Computed values

[DFT-r2SCAN] Al₂CS [#122]: density = 2.67 g/cm³, energy above competing phases = -23 meV/atom, cohesive energy = 5.16 eV/atom